Relaxed structures from a DFT study of Mn on In's site at the P core of the perfect 60° dislocation in InP (F-43m)

They can include metastable forms and reference structures, such as a clean host or a free molecule. Learned potentials proposed many of the starting structures, and made any amorphous part.

The defect in the dipole's cell (In287MnP288, charge -1, net moment 5 μB), relaxed in r2SCAN:
576
Lattice="19.6787 -20.5315 -0.9592 23.5939 20.5315 0.4259 0 0 16.707" pbc="T T T"
P 23.93 -3.849 -0.06
In 19.04 -2.976 -0.067
In 26.34 -2.991 -0.055
P 16.7 -3.881 0.038
P 21.711 -7.259 0.126
P 29.09 -7.189 0.139
In 24.116 -6.411 0.092
P 31.574 -3.567 0.093
P 21.528 -17.537 0.207
In 23.996 -16.674 0.186
P 24.145 -14.1 0.221
In 26.592 -13.269 0.221
P 26.645 -10.676 0.192
In 21.781 -9.82 0.2
In 29.078 -9.806 0.216
In 16.903 -6.417 0.208
In 31.516 -6.225 0.192
In 16.815 -16.681 0.269
P 16.954 -14.126 0.338
In 19.351 -13.244 0.262
P 19.38 -10.687 0.262
P 11.422 -0.643 0.26
In 14.623 -9.843 0.398
P 14.546 -7.315 0.408
In 34.203 -2.892 0.409
P 12.245 -10.712 0.535
In 12.053 -3.088 0.473
In 9.82 -6.597 0.638
P 42.152 -0.468 0.58
In 37.476 0.436 0.616
P 35.002 -0.415 0.695
P 7.409 -7.329 0.765
P 9.783 -4.113 0.788
P 38.007 2.957 0.77
In 5.361 -2.931 0.925
In 33.452 4.066 0.942
In 35.862 7.306 0.89
P 33.444 6.571 1.003
P 6.044 -0.449 1.128
In 8.585 0.367 1.132
In 1.344 0.459 1.088
P 31.094 3.182 1.069
In 31.018 10.69 1.106
P 9.214 2.895 1.192
In 28.661 7.354 1.175
P 28.62 9.876 1.207
In 11.786 3.595 1.271
P 11.774 6.252 1.253
P 26.312 6.422 1.303
In 14.184 7.205 1.317
P 14.208 9.825 1.256
P 21.487 9.811 1.341
In 16.643 10.671 1.323
In 23.885 10.693 1.307
P 23.952 13.248 1.345
P 16.726 13.256 1.327
In 26.347 14.154 1.296
P 16.853 2.953 1.44
In 26.446 3.878 1.356
P 19.115 6.388 1.38
In 21.517 7.249 1.368
In 19.173 14.093 1.366
P 19.403 16.655 1.434
P 26.544 16.7 1.393
In 21.865 17.547 1.435
P 14.923 -0.559 1.467
P 24.106 2.958 1.467
In 19.257 3.821 1.47
In 17.258 0.4 1.633
P 22.158 -0.465 1.721
P 29.32 -0.419 1.715
In 24.52 0.425 1.71
P 20.276 -3.852 2.042
In 22.657 -2.992 2.002
In 31.423 0.858 2.025
P 27.677 -3.804 2.07
In 15.495 -3.005 2.113
In 30.117 -2.895 2.119
P 25.373 -7.247 2.193
In 20.485 -6.403 2.208
In 27.795 -6.383 2.21
P 17.943 -17.571 2.348
In 20.367 -16.665 2.3
P 20.528 -14.104 2.345
In 22.949 -13.24 2.309
P 22.993 -10.671 2.29
P 30.277 -10.725 2.318
In 25.415 -9.824 2.272
P 18.107 -7.277 2.297
P 32.729 -7.162 2.304
In 15.81 -13.234 2.437
In 18.191 -9.823 2.355
P 15.808 -10.696 2.475
In 13.361 -6.482 2.516
In 35.201 -6.39 2.452
P 13.22 -3.966 2.533
P 35.391 -3.81 2.505
In 11.05 -9.903 2.638
In 37.911 -2.993 2.567
P 11.011 -7.397 2.707
P 38.569 -0.487 2.696
In 41.027 0.43 2.672
In 34.051 0.681 2.825
In 6.287 -6.435 2.873
In 8.777 -3.167 2.915
In 36.955 3.92 2.872
P 6.373 -3.904 3
P 34.561 3.162 3.008
P 37.017 6.446 2.963
In 32.261 7.377 3.107
P 2.449 -0.43 3.187
In 4.926 0.46 3.209
P 5.485 2.992 3.247
In 29.917 4.048 3.17
P 29.87 6.556 3.25
P 32.22 9.887 3.178
P 9.531 -0.727 3.279
In 7.998 3.791 3.27
P 8.106 6.381 3.282
In 10.57 7.181 3.328
In 13.003 10.742 3.329
In 27.447 10.729 3.309
In 13.548 0.251 3.424
P 13.135 2.837 3.385
P 15.45 6.367 3.423
In 25.113 7.281 3.396
P 17.861 9.809 3.417
P 25.069 9.83 3.389
In 20.281 10.665 3.43
P 27.482 13.264 3.373
In 22.781 14.113 3.441
P 27.646 3.01 3.45
In 15.547 3.776 3.497
In 22.892 3.839 3.543
P 22.735 6.395 3.46
In 17.87 7.23 3.459
P 20.363 13.231 3.452
P 23.008 16.669 3.518
In 25.433 17.589 3.491
P 20.514 2.965 3.577
P 18.542 -0.459 3.765
P 25.757 -0.472 3.834
In 20.912 0.422 3.776
In 28.074 0.498 3.765
P 23.929 -3.85 4.117
In 19.047 -2.977 4.113
In 26.339 -2.991 4.122
P 16.708 -3.883 4.222
P 21.71 -7.259 4.303
P 29.09 -7.19 4.315
In 24.115 -6.412 4.27
P 31.574 -3.567 4.27
P 21.521 -17.535 4.386
In 16.817 -16.681 4.447
In 23.984 -16.663 4.379
P 24.141 -14.093 4.401
In 26.589 -13.263 4.407
In 19.352 -13.244 4.441
P 19.38 -10.686 4.44
P 26.644 -10.673 4.37
In 21.781 -9.821 4.378
In 29.078 -9.807 4.393
In 16.906 -6.419 4.387
In 31.516 -6.226 4.369
P 11.42 -0.634 4.426
P 16.953 -14.126 4.516
In 14.625 -9.847 4.578
P 14.551 -7.32 4.592
In 12.058 -3.086 4.641
In 34.204 -2.892 4.586
P 12.245 -10.712 4.709
In 9.826 -6.614 4.817
P 42.139 -0.467 4.759
In 37.48 0.436 4.793
P 7.41 -7.332 4.943
P 35.004 -0.416 4.872
P 38.008 2.957 4.947
P 9.798 -4.129 4.976
In 5.357 -2.932 5.106
In 33.452 4.066 5.118
In 35.862 7.305 5.066
P 31.094 3.183 5.246
P 33.444 6.571 5.179
P 6.034 -0.447 5.312
In 8.569 0.381 5.335
In 1.322 0.464 5.278
In 31.018 10.687 5.283
P 9.212 2.898 5.371
P 11.773 6.251 5.431
In 28.661 7.353 5.352
P 14.207 9.824 5.433
P 28.62 9.875 5.384
In 11.792 3.597 5.454
In 26.446 3.878 5.533
P 26.312 6.422 5.48
In 14.185 7.204 5.495
In 21.517 7.249 5.545
P 21.486 9.811 5.518
In 16.643 10.67 5.5
In 23.884 10.693 5.483
P 23.95 13.248 5.522
P 16.724 13.255 5.503
In 19.172 14.092 5.543
In 26.346 14.153 5.474
P 14.921 -0.559 5.644
P 16.854 2.953 5.619
P 24.106 2.958 5.644
In 19.258 3.821 5.647
P 19.114 6.388 5.557
P 19.4 16.655 5.611
P 26.542 16.7 5.57
In 21.861 17.546 5.614
In 17.258 0.4 5.81
P 22.158 -0.465 5.902
P 29.321 -0.419 5.891
In 24.521 0.425 5.889
P 20.277 -3.851 6.224
P 27.677 -3.804 6.246
In 22.658 -2.992 6.181
In 31.424 0.857 6.199
In 15.494 -3.005 6.292
In 30.117 -2.896 6.295
P 25.373 -7.247 6.37
In 20.485 -6.402 6.386
In 27.795 -6.383 6.386
P 17.943 -17.571 6.527
In 20.367 -16.665 6.485
P 20.528 -14.104 6.524
In 22.949 -13.24 6.494
P 22.993 -10.671 6.469
P 30.277 -10.726 6.495
In 18.19 -9.822 6.534
In 25.416 -9.825 6.453
P 18.106 -7.275 6.478
P 32.729 -7.162 6.481
In 15.81 -13.233 6.616
In 35.202 -6.39 6.63
P 15.807 -10.695 6.657
In 13.36 -6.475 6.694
P 13.216 -3.956 6.712
P 35.391 -3.81 6.682
In 37.911 -2.993 6.746
In 11.052 -9.91 6.816
P 11.015 -7.406 6.886
P 38.569 -0.487 6.875
In 41.027 0.43 6.858
In 6.286 -6.439 7.05
In 34.051 0.681 7.001
In 36.955 3.922 7.048
In 8.772 -3.174 7.094
P 37.016 6.448 7.14
P 6.369 -3.908 7.176
P 34.561 3.163 7.184
In 29.918 4.048 7.347
In 32.261 7.375 7.283
P 2.442 -0.43 7.364
In 4.917 0.459 7.401
P 5.483 2.99 7.426
P 29.87 6.555 7.427
P 32.22 9.885 7.355
P 9.514 -0.732 7.456
In 7.997 3.787 7.464
P 8.106 6.377 7.46
In 10.57 7.18 7.509
In 13.003 10.741 7.507
In 27.446 10.727 7.486
P 27.481 13.262 7.55
In 13.552 0.251 7.608
P 13.135 2.837 7.566
P 27.646 3.01 7.627
P 15.449 6.368 7.601
P 22.735 6.394 7.636
In 17.87 7.231 7.636
In 25.113 7.28 7.572
P 17.861 9.809 7.594
P 25.068 9.829 7.565
In 20.28 10.665 7.607
P 20.362 13.23 7.629
In 22.78 14.113 7.619
In 15.546 3.778 7.675
In 22.891 3.838 7.72
P 23.006 16.668 7.695
In 25.431 17.589 7.671
P 20.513 2.965 7.755
P 18.533 -0.458 7.947
In 28.075 0.498 7.941
P 25.758 -0.472 8.011
In 20.905 0.421 7.955
P 23.931 -3.849 8.295
In 19.042 -2.975 8.292
In 26.341 -2.991 8.299
In 24.116 -6.411 8.447
P 16.701 -3.877 8.405
P 31.574 -3.567 8.446
P 26.645 -10.678 8.547
P 21.711 -7.259 8.48
P 29.09 -7.19 8.491
In 31.516 -6.226 8.546
P 21.527 -17.537 8.567
In 16.815 -16.681 8.625
In 23.995 -16.674 8.571
P 24.145 -14.1 8.58
In 26.594 -13.272 8.592
In 19.351 -13.244 8.618
P 19.38 -10.686 8.617
In 21.781 -9.82 8.556
In 29.078 -9.807 8.571
In 16.901 -6.414 8.567
P 11.41 -0.623 8.59
P 16.954 -14.127 8.693
In 14.622 -9.838 8.757
P 14.544 -7.309 8.775
In 12.048 -3.075 8.822
In 34.203 -2.892 8.763
P 12.245 -10.71 8.891
P 42.149 -0.467 8.94
In 9.825 -6.618 8.992
P 35.002 -0.415 9.048
In 37.477 0.437 8.97
P 7.409 -7.335 9.12
P 38.006 2.957 9.124
P 9.796 -4.136 9.15
In 35.862 7.307 9.245
In 5.357 -2.933 9.288
In 33.452 4.067 9.295
P 31.094 3.183 9.423
P 33.444 6.572 9.356
P 6.031 -0.452 9.487
In 8.575 0.363 9.535
In 1.339 0.46 9.47
In 28.661 7.352 9.529
In 31.017 10.685 9.46
P 9.213 2.887 9.552
In 11.784 3.595 9.634
P 11.773 6.251 9.61
P 14.208 9.825 9.61
P 28.619 9.874 9.561
In 26.446 3.877 9.71
P 19.114 6.387 9.734
P 26.312 6.421 9.657
In 14.183 7.204 9.674
In 21.516 7.248 9.722
P 21.485 9.81 9.694
In 16.643 10.67 9.678
In 23.883 10.692 9.66
P 23.95 13.247 9.699
P 16.726 13.256 9.681
In 19.173 14.092 9.721
In 26.345 14.153 9.652
P 26.54 16.698 9.747
P 14.894 -0.546 9.841
P 16.85 2.956 9.797
P 24.106 2.958 9.821
In 19.255 3.82 9.825
P 19.403 16.655 9.789
In 21.865 17.546 9.795
In 17.239 0.402 9.991
P 22.158 -0.465 10.077
P 29.321 -0.419 10.068
In 24.521 0.425 10.064
P 20.277 -3.851 10.399
P 27.678 -3.804 10.423
In 22.658 -2.992 10.357
In 31.423 0.858 10.377
P 25.374 -7.247 10.546
In 15.479 -2.994 10.472
In 30.118 -2.895 10.472
P 22.994 -10.671 10.645
In 25.417 -9.824 10.628
In 20.485 -6.402 10.562
In 27.796 -6.383 10.563
P 17.942 -17.571 10.704
In 20.368 -16.666 10.661
P 20.529 -14.105 10.7
In 22.95 -13.24 10.669
P 30.278 -10.723 10.671
In 18.191 -9.822 10.71
P 18.107 -7.276 10.653
P 32.73 -7.16 10.658
In 15.81 -13.233 10.792
P 15.808 -10.695 10.831
In 35.202 -6.389 10.806
In 13.35 -6.455 10.876
P 13.198 -3.934 10.903
P 35.391 -3.809 10.859
In 37.912 -2.993 10.922
In 11.05 -9.9 10.996
In 41.026 0.43 11.033
P 11.009 -7.395 11.07
P 38.568 -0.486 11.051
In 6.28 -6.441 11.226
In 34.05 0.682 11.178
In 36.955 3.922 11.226
In 8.756 -3.179 11.262
P 37.016 6.448 11.318
P 6.356 -3.918 11.358
P 34.561 3.163 11.361
P 2.475 -0.433 11.548
In 29.918 4.049 11.524
In 32.262 7.378 11.461
P 32.22 9.888 11.533
In 4.981 0.433 11.626
P 5.504 2.979 11.609
P 8.113 6.362 11.639
P 29.871 6.556 11.604
P 9.388 -0.743 11.676
In 8.033 3.757 11.681
In 10.568 7.182 11.688
In 25.112 7.278 11.749
P 25.066 9.826 11.742
In 13.003 10.744 11.683
In 27.444 10.724 11.662
P 27.477 13.257 11.726
In 13.474 0.254 11.792
P 13.122 2.847 11.752
P 27.647 3.01 11.804
P 15.449 6.367 11.777
P 22.734 6.393 11.813
In 17.869 7.23 11.813
P 17.862 9.809 11.771
In 20.281 10.665 11.784
P 20.365 13.231 11.806
In 22.783 14.114 11.797
P 20.512 2.965 11.932
In 15.536 3.775 11.853
In 22.89 3.838 11.897
P 23.014 16.669 11.874
In 25.441 17.593 11.854
P 18.534 -0.459 12.117
In 20.905 0.421 12.129
In 28.075 0.499 12.118
P 25.758 -0.472 12.187
P 23.931 -3.849 12.471
In 19.04 -2.976 12.466
In 26.341 -2.991 12.476
In 24.116 -6.411 12.623
P 16.7 -3.879 12.574
P 31.574 -3.567 12.623
P 21.529 -17.539 12.741
In 23.998 -16.673 12.733
P 26.646 -10.676 12.723
In 21.781 -9.82 12.731
In 29.079 -9.806 12.747
P 21.711 -7.259 12.656
P 29.09 -7.189 12.668
In 16.902 -6.415 12.741
In 31.517 -6.225 12.722
In 16.815 -16.681 12.801
P 24.147 -14.098 12.754
In 26.597 -13.269 12.759
In 19.351 -13.244 12.794
P 19.381 -10.687 12.793
P 11.29 -0.594 12.771
P 16.954 -14.127 12.869
In 14.622 -9.841 12.93
P 14.546 -7.313 12.942
In 34.203 -2.892 12.94
In 12.009 -3.037 13.006
P 12.244 -10.71 13.067
P 42.148 -0.467 13.114
In 37.477 0.437 13.147
In 9.82 -6.599 13.177
P 35.002 -0.415 13.225
P 7.408 -7.332 13.297
P 9.77 -4.119 13.341
P 38.006 2.957 13.3
In 35.861 7.307 13.421
In 5.369 -2.884 13.463
In 33.452 4.067 13.472
P 33.444 6.572 13.533
In 1.339 0.456 13.634
P 31.094 3.183 13.6
In 31.017 10.689 13.638
P 6.209 -0.466 13.654
Mn 8.706 0.358 13.712
P 9.248 2.8 13.73
In 28.661 7.353 13.706
P 28.619 9.875 13.738
In 11.744 3.612 13.807
P 11.781 6.265 13.786
P 26.312 6.421 13.834
In 14.186 7.211 13.849
P 14.211 9.83 13.786
In 23.885 10.694 13.837
In 26.351 14.158 13.828
In 26.446 3.877 13.887
P 19.114 6.387 13.911
In 21.516 7.249 13.899
P 21.487 9.811 13.872
In 16.645 10.673 13.854
P 23.955 13.249 13.876
P 16.727 13.258 13.857
In 19.174 14.094 13.897
P 26.56 16.701 13.924
P 14.898 -0.554 13.989
P 16.849 2.954 13.972
P 24.106 2.958 13.998
In 19.254 3.82 14.001
P 19.403 16.656 13.965
In 21.865 17.546 13.969
P 29.321 -0.419 14.245
In 17.239 0.4 14.157
In 24.52 0.425 14.241
P 22.158 -0.465 14.252
In 22.657 -2.992 14.533
P 20.276 -3.851 14.574
P 27.677 -3.804 14.6
In 15.477 -2.998 14.64
In 30.118 -2.895 14.649
In 31.423 0.858 14.554
P 25.374 -7.247 14.723
In 20.485 -6.402 14.738
In 27.796 -6.383 14.739
In 20.368 -16.665 14.831
In 22.95 -13.24 14.841
P 22.994 -10.671 14.821
P 30.278 -10.721 14.849
In 25.416 -9.824 14.803
P 18.107 -7.276 14.828
P 32.73 -7.16 14.835
P 17.943 -17.571 14.88
P 20.529 -14.105 14.876
In 18.191 -9.823 14.885
In 15.81 -13.233 14.967
P 15.808 -10.695 15.005
In 13.352 -6.466 15.042
In 35.202 -6.389 14.983
P 35.392 -3.809 15.036
P 13.198 -3.948 15.052
In 37.912 -2.992 15.098
In 11.05 -9.903 15.172
P 11.01 -7.398 15.244
P 38.569 -0.486 15.228
In 41.026 0.43 15.207
In 6.292 -6.421 15.402
In 8.769 -3.086 15.448
In 34.05 0.682 15.355
In 36.955 3.921 15.402
P 6.38 -3.894 15.526
P 34.56 3.163 15.538
P 37.016 6.448 15.494
In 32.261 7.377 15.638
P 2.48 -0.435 15.71
In 4.988 0.428 15.683
In 29.918 4.048 15.701
P 32.22 9.886 15.71
P 9.572 -0.66 15.765
P 5.505 2.977 15.772
In 8.031 3.765 15.763
P 8.112 6.368 15.81
P 29.87 6.555 15.781
In 27.448 10.732 15.839
P 13.128 2.843 15.908
In 10.569 7.184 15.858
In 25.113 7.282 15.926
P 17.862 9.81 15.948
P 25.071 9.831 15.919
In 13.004 10.744 15.86
P 27.488 13.267 15.903
In 13.537 0.254 15.962
P 27.647 3.01 15.981
In 15.537 3.777 16.028
P 15.451 6.369 15.953
P 22.735 6.394 15.99
In 17.87 7.231 15.99
In 20.282 10.666 15.961
P 20.365 13.231 15.982
In 22.783 14.114 15.971
P 23.014 16.668 16.048
In 25.44 17.592 16.017
P 20.513 2.965 16.107
In 22.891 3.839 16.074
P 18.533 -0.459 16.289
In 20.905 0.42 16.304
In 28.075 0.499 16.295
P 25.758 -0.472 16.364
